- Ti2(PO4)2(SO4) [Pc]: the Bethe-Salpeter equation (on r²SCAN's bands) binding energy of the lowest singlet exciton by the Bethe-Salpeter equation 1.430 eV, height of the lowest singlet exciton above the lowest triplet 72.6 meV, separation of the lowest singlet from the first that isn't dark 0.000 meV
- (10-2)-oriented Ga2 O10 Sb1 Sr2 Ta1 surface [P2/c]: DFT (r2SCAN) surface energy 1.3 J/m²
- bcc Sb: r²SCAN+rVV10, with independent particles film's extinction coefficient k at 193 nm 2.28, film's refractive index n at 193 nm 0.52, thickness for an optical density of 3 at 193 nm 51 nm
- La1 Zn2 [Imma]: DFT (r2SCAN) magnetic moment 0.0 μB per atom
- MgGeP2 [I-42d], start: r²SCAN, carriers: electrons: G₀W₀@r²SCAN, with spin-orbit coupling where it matters, averaged at 300 K mean electron mass by G0W0 0.38 mₑ
- Cd1 Mg5 O6 [C2/m]: Boltzmann equation in r²SCAN ratio of the lattice thermal conductivity in r2SCAN at 300 K in the best direction to that in the worst 1.23, lattice thermal conductivity in r2SCAN at 300 K in the worst direction 8.16 W/(m K), mean width of the phonons, as a share of their frequency, in r2SCAN at 300 K 1.6 %, mean lattice thermal conductivity at 300 K by the Boltzmann equation in r2SCAN 9.15 W/(m K)
- Lu4Al2O9 [P21/c]: r²SCAN, without spin-orbit coupling, over all directions electron effective mass 0.43 electron masses
- Mn1 Se7 Y4 [Cm]: DFT (r2SCAN) largest atomic moment 4.41 μB, magnetisation 0.00 T, lead of parallel spins over the best other order -5 meV per magnetic atom
- Mg4ZnO5 [C2/m], pair: Mg Zn: a learned potential cost of the cheapest exchange of two atoms by a learned potential, in cells that it relaxed and DFT didn't -0.01 eV, height of the lowest other order in the smallest cells, or in any if it lies clearly below the crystal, by a learned potential, in cells that it relaxed and DFT didn't -1 meV per atom
- LaGaSe2 [Pm]: strained cells' levels (r²SCAN, without spin-orbit coupling) holes' deformation potential 2.1 eV
- (10-14)-oriented Sb3 Se6 Si1 surface [R3]: r²SCAN+rVV10 surface energy 0.2 J/m²
- rhombohedral LaGaO3 [R-3c]: DFT (r2SCAN) formation energy -3.0 eV per atom